{"formula": "adsorbate-free Cu (100) facet", "case": "surface Cu atom (bonded to 8 Cu, and to Si of the adsorbate; level with the adsorbate-free surface's top heavy atom) beside reacted trisilylamine (split into H8NSi3 (on Cu) and H (on Cu)), adsorbed at an areal density of 0.99/nm²", "xc": "r²SCAN+rVV10", "remark": "other products may be lower", "shortest Cu–Cu bond length [Å]": 2.46, "longest Cu-Cu bond distance [Å]": 2.54, "distance from surface Cu to the bonded Si atom of the adsorbate [Å]": 2.55}